When ordered Cd₀.₅Hg₀.₅SnSe (space group No. 51) (2 + 2 superlattice) is calculated with GGA-PBEsol (remark: doubtful), the refractive index at 589 nm is 3.998.
We ran HSE06 on RuO2 (space group P42/mnm) and found that its density of states within about 0.4 eV of the Fermi level is 0.226 states/eV per atom.
We ran PBEsol+D3 on ordered GeIn₀.₅Ga₀.₅BiSe (space group No. 156) (1 + 1 superlattice) (remark: doubtful: it includes the strain energy of another functional's geometry) and found that its energy of formation is -0.15 eV per atom.
We ran LDA on MnNiAl₂ (space group No. 123) and found that its energy of formation is -0.44 eV per atom.